First-principles data

crystal  symmetry  case  functional  remark  ΔEf [eV]
monoclinic Hf2Se3Te  Pm  neutral V_Te defect, 24-atom cell, from the pure elements  N12  doubtful: it includes the strain energy of another functional's geometry  2.05
monoclinic ScCu4In3O8  P2/m  neutral V_Cu defect (site 2 of 2), 32-atom cell, from the pure elements  r²SCAN  -  1.33
tetragonal In2Al2AsSb3  P-4m2  neutral As_Sb defect (next to 4 In), 32-atom cell, from the pure elements  LDA  doubtful: it includes the strain energy of another functional's geometry  -0.13
orthorhombic TaNb2WS8  Imm2  neutral V_S defect (site 1 of 4), 24-atom cell, from the pure elements  rVV10  -  3.38